We ran r²SCAN with semicore states on a Zn atom (bonded to 3 O at 1.89 to 1.93 Å) in amorphous InGaZnO4 (defect-free, quenched sample 1) (remark: such values missed their lab check; a learned potential made the glass) and found that its C_Q (e²qQ/h) of ⁶⁷Zn is 52.4 MHz.